{"formula": "Cd3ZnSeS3", "sg": "Pmm2", "case": "As substituting for S (next to 3 Cd and 1 Zn), 1 in 12", "xc": "PET-MAD-S 1.6 (machine-learned potential)", "energy of substitution [eV]": 2.17}
{"formula": "SbVO4", "sg": "I-4m2, tetragonal", "case": "neutral O vacancy defect (next to 1 Sb and 2 V), 24-atom cell, from the pure elements", "xc": "LDA", "remark": "doubtful: it includes the strain energy of another functional's geometry", "E_f [eV]": 2.87}